Mg1 N6 Sc5 (space group No. 12) / r²SCAN / computed band-gap energy: 0.0 eV
Mg2Cd2HgSeTe4 (space group Cm) / r²SCAN / harmonic mean of the directional hole effective masses: 0.287 m_0 / Hill shear modulus: 13.94 GPa / polycrystalline Young's modulus (Hill): 37.49 GPa / E_mix (ref. Cd4HgSeTe4 and Mg4HgSeTe4, both Imm2): 1.618 meV/atom / polycrystalline Poisson's ratio ν (Hill average): 0.345 / v_L (polycrystal): 3.336 km/s
Ir3 Rh2 (space group No. 139), v_Rh^{0} defect, rhodium-rich, 25 atoms/cell / r²SCAN / E_form: 2.0 eV
W3O8 (space group P2/c), Mo substituting for W (site 1 of 2), 1 in 12 / r²SCAN / D(E) averaged from about 0.4 eV below to about 0.4 eV above E_F: 0.169 states/eV per atom / spin polarisation in the vicinity of the Fermi level: 47.03 % / cell spin magnetic moment: 1.999 Bohr magnetons / maximum local spin moment: 1.575 Bohr magnetons
BaH4O2Br2 (space group C2/c) / r²SCAN+D3(BJ)-ATM / formation energy: -1.6 eV per atom; vs measured: formation enthalpy = -1365 kJ/mol (monoclinic, 298 K)
As3 Ca2 Pd6 (space group No. 157) / r²SCAN / a-axis lattice constant: 7.353 Å / unit-cell parameter c: 4.348 Å
SrInBi2 (space group P4/mmm), neutral O interstitial, 32-atom cell, from the pure elements / r²SCAN+D4 / E_form: -2.3 eV
CaAu3Zn3, (0001) film, about 10 Å thick (on the ordered crystal's own axes), with Sr for the outermost Ca / PBEsol / D(E) averaged from about 0.2 eV below to about 0.2 eV above E_F: 0.358 states/eV per atom
Cd5 Hg1 Se4 Te2 (space group No. 156), v_Te^{0} defect (next to 4 Cd), supercell size: 36 atoms / mBJ / computed widest gap in the density of states around E_F: 0.887 eV / computed energy gap between occupied and unoccupied states: 0.887 eV
MgPdF4, (010) film, about 13 Å thick ({110} on the underlying tetragonal axes), with H for the outermost F / HSE06 / D(E) averaged from about 0.2 eV below to about 0.2 eV above E_F: 0.243 states/eV per atom
Li2CrO2F (space group P-3m1), neutral F vacancy, 24-atom cell, from the pure elements / r²SCAN (remark: not the ground state; doubtful: the cell isn't fully relaxed) / E_form: 7.3 eV
(10-10) Au1 Pt1 surface (space group No. 194), film 12.1 angstroms in thickness / PBEsol / D(E) averaged from about 0.4 eV below to about 0.4 eV above E_F: 0.733 states/eV per atom
(001) Ge1 Hf1 Ta1 surface (space group No. 129), film 14.8 angstroms in thickness / r²SCAN+SOC / electron work function: 2.9 eV
As3 S1 Te4 Y8 (space group No. 166), Cl_Te defect (site 2 of 2), 25% Cl-doped / vdW-DF-cx / D(E) averaged from about 0.4 eV below to about 0.4 eV above E_F: 0.418 states/eV per atom
CaLa2InO (space group P4/mmm), neutral In-on-La antisite, 30-atom cell, from the pure elements / TM (remark: doubtful: it includes the strain energy of another functional's geometry) / E_form: 1.6 eV
Cu1 In1 Rh1 Zr1, (110)-cut slab, thickness of about 9 Å, with substitution of the outermost Cu by Co / HSE06 / D(E) averaged from about 0.2 eV below to about 0.2 eV above E_F: 0.479 states/eV per atom
Ag1 Cu1 Zn2 (space group No. 119), Cu_Zn^{0} defect (site 1 of 2), supercell size: 36 atoms / HSE06 / D(E) averaged from about 0.4 eV below to about 0.4 eV above E_F: 0.202 states/eV per atom
Cd1 Cu2 S1 Se3 Si1 (space group No. 8) / r²SCAN / formation energy: -0.5 eV per atom
Cl1 Fe1 O4 W1 (space group No. 129), two-dimensional crystal, 2 monolayers / r²SCAN+rVV10 (remark: not the ground state) / maximum local spin moment: 3.963 Bohr magnetons
(100) Ag1 Au2 Ba1 Ga1 surface (space group No. 119), film 8.9 angstroms in thickness / r²SCAN+SOC / electron work function: 3.4 eV
Al2 La1 O6 Y1 (space group No. 44) / r²SCAN / mean atomic volume: 11 Å³ per atom
Ba1 Cu2 Ga1 Se4 (space group No. 121), Ga_Se^{0} defect, supercell size: 32 atoms, reference: pure elements / WC (remark: doubtful: it includes the strain energy of another functional's geometry) / E_form: 1.7 eV
Ga1 Ge1 N2 Ti4 (space group No. 187), Zn_Ga defect, 1 of 4 replaced / r²SCAN+rVV10+SOC / substitution energy E_sub: 0.7 eV
rhombohedral LaAlO3 (space group R-3c), Br substituting for O, 1 in 24 / PBEsol / substitution energy E_sub: 8.5 eV
O12 W4 Zr1 (space group No. 139), Nb_W defect, 1 of 8 replaced / r²SCAN / a-axis lattice constant: 7.635 Å / unit-cell parameter c: 7.323 Å / average bond length at the dopant site (6 nearest neighbors): 1.980 Å / change in average atomic volume: 0.311 %
Ge2 Si13 Yb9 (space group No. 1), two solute atoms near each other / r²SCAN-L (remark: doubtful: it includes the strain energy of another functional's geometry) / binding energy E_b of the defect pair (negative for attraction): -0.460 eV
C4 Ca2 Fe1 Mn3 (space group No. 5) / PET-OMat-S (machine-learned potential) / Hill shear modulus: 72.51 GPa / polycrystalline Young's modulus (Hill): 191.6 GPa / maximum phonon frequency at Γ (simulation cell): 699.2 cm-1 / E_mix (ref. CaFe2C2 and CaMn2C2, both Fddd): 3.642 meV/atom / polycrystalline Poisson's ratio ν (Hill average): 0.321 / v_L (polycrystal): 7.400 km/s
Cd5 Hg1 S3 Se3 (space group No. 8) / PET-OMAD-S (machine-learned potential) / transverse elastic wave velocity in the polycrystal: 1.617 km/s / elastic Debye temperature θ_D: 182.2 K
Ge1 Hf1 O8 Ti2 (space group No. 6), Hf_Ti^{0} defect (site 2 of 2), supercell size: 24 atoms / HSE06 / computed widest gap in the density of states around E_F: 4.889 eV / computed energy gap between occupied and unoccupied states: 4.889 eV
In5 Sn1 (space group No. 155), v_In^{0} defect (next to 9 In and 3 Sn), tin-rich, 24 atoms/cell / PBEsol / E_form: 0.4 eV
Ba1 Ca1 Fe2 O6 (space group No. 123) / PBEsol+DMFT / largest long-lived d-shell local moment in the paramagnetic state: 3.719 Bohr magnetons / largest instantaneous d-shell moment m_inst: 3.885 Bohr magnetons
Ta5MoN6 (space group P-6), neutral Ta vacancy (site 1 of 4), 36-atom cell / PBEsol / D(E) averaged from about 0.4 eV below to about 0.4 eV above E_F: 0.195 states/eV per atom